Computed values

1. rhombohedral yttrium oxyfluoride, P dopant on an Y site: DD-RSH-CAM d_min(P–O), q = -2 1.70 Å, off-center displacement of P (charge state -2) 1.01 Å
2. α-quartz germanium dioxide, P dopant on an O site: hybrid DFT (HSE06) (remark: this charge state isn't settled) d_min(P–O), q = +7 1.53 Å, off-center displacement of P (charge state +7) 2.72 Å, d_min(P–O), q = +6 1.52 Å, off-center displacement of P (charge state +6) 2.80 Å, off-center displacement of P (charge state +3) 1.95 Å